Simulation summary

1. amorphous InGaZnO4 quenched at 3 K/ps, Ga atom (bonded to 4 O; 3.89 Å from the defect) at interstitial H (charge -1; as H on metal; nearest metals Zn at 1.5 Å, Ga at 2.5 Å, Ga at 2.7 Å, In at 2.9 Å and Ga at 3.0 Å): HSE06 on r²SCAN geometries (remark: such values missed their lab check; a learned potential made the glass; usually not the lowest form at this charge; includes a lasting rearrangement of the glass) NQCC C_Q for Ga-71 -17.8 MHz
2. bixbyite In2O3, substitutional Al on the In site, on the In site with 6 O neighbours at a mean 2.19 Å, net spin 1 μB at charge +1 and 0 μB at charge 0, in a metastable form at charge 0: HSE06 + one-dimensional multiphonon theory (remark: the host also self-traps holes; from an extrapolated curve; such values missed their lab check badly, and real capture can be far faster) hole-capture cross section of the 0 charge state at 300 K, direct multiphonon process 1.2e-15 cm², hole-capture cross section of the 0 charge state at 150 K, direct multiphonon process 1.4e-15 cm², hole-capture cross section of the 0 charge state at 450 K, direct multiphonon process 1.2e-15 cm², direct multiphonon hole capture coefficient at 300 K for the defect in charge state 0 6.5e-09 cm³/s, activation energy of the hole capture cross section near 300 K for charge state 0 0.00 eV
3. amorphous GaZnO_x (Ga/Zn = 1/1), O atom (bonded to 2 Ga and 1 Zn; to 2 Ga and 2 Zn without the defect; 3.83 Å from the defect) at interstitial H (charge -1; as a hydroxyl; nearest metals Ga at 2.2 Å, Ga at 2.4 Å, Zn at 2.4 Å, Zn at 2.6 Å and Zn at 2.7 Å): DFT (r2SCAN) (remark: such values missed their lab check; a learned potential made the glass; metals trap two of the electrons, and in HSE06 such forms are almost never as stable as charge +1; includes a lasting rearrangement of the glass) electric quadrupole coupling constant C_Q of the O-17 nucleus -3.77 MHz, electric field gradient asymmetry parameter 0.58
4. bare molybdenum(110), reaction toluidine → C7H8N* + H* (by N-H scission; toluidine = p-toluidine), 1.12 nm² cell: RPBE//r²SCAN+rVV10 (remark: r2SCAN+rVV10 missed its lab check on barriers) activation energy E_a referenced to the adsorbed state 0.85 eV, apparent activation energy relative to the separated reactants -0.32 eV